DFT results

Task: estimate the r2SCAN+rVV10 result for C₁₀H₁₀Br₄I₂N₂O₂U (#2).
Answer: N 2p electron count per atom (filled states) 3.4, centroid of the occupied N 2p PDOS (E_VBM = 0) -6.95 eV, H 1s electron count per atom (filled states) 0.6, centroid of the occupied H 1s PDOS (E_VBM = 0) -6.42 eV, U 6d electron count per atom (filled states) 1.9 and centroid of the occupied U 6d PDOS (E_VBM = 0) -2.76 eV